Calculated properties

Within r²SCAN+D4+SOC, intermetallic Au4Ag2Li2Cd (No. 12) (remark: doubtful: it includes the strain energy of another functional's geometry) is found to have an excess enthalpy over a mechanical mixture of C2/m Au4Ag2Li3 and C2/m Au4Ag2Cd3 of -11.57 meV per atom.